Calculations on BaCa3Sr4Cd8 (space group R3m) with DFT-HSE06 (remark: doubtful: the cell and its end members may not have kept one structure) yield a mixing energy relative to BaSrCd2 and CaSrCd2 in the R3m structure of -2.050 meV per atom.